First-principles data

Ir4CoPtNi2 (space group P-4m2) (1 + 1 superlattice) was studied in AM05, where its N(E) within ~0.4 eV of EF equals 1.272 states/eV per atom. Within HSE06+D3, TiSeHBr (space group R3m, rhombohedral) is found to have a V/N of 16.7 Å³ per atom. CoIn2 (space group I4/mcm) was studied in MACE-MPA-0 (machine-learned potential), where its formation energy equals -0.01 eV per atom. Within DFT (r2SCAN), La2Co2Si3Ge3 (space group Pmm2, orthorhombic) (1/1 SL) is found to have a density of 6.569 g cm⁻³, a mean nearest-neighbour distance of 2.460 Å, an a of 4.257 Å, a b of 4.258 Å, a cell length c of 9.734 Å and a mean shortest distance from Si to any other atom of 2.298 Å. Within PBE0@PBE, a 2D sheet of HfSSe is found to have a calculated minimum direct energy gap of 3.320 eV. Mn3Ni (space group P-6m2, hexagonal) was studied in RPA@r2SCAN (remark: doubtful: it includes the strain energy of another functional's geometry), where its formation energy equals 0.06 eV per atom. BaSrAt4 (space group P-3m1) (1 + 1 superlattice) was studied in r2SCAN+D3(BJ), where its calculated band gap equals 3.43 eV. Within DFT (r2SCAN), Zr8NiPtAlGa (space group P422, tetragonal) (1/1 SL) is found to have a formation energy of -0.50 eV per atom.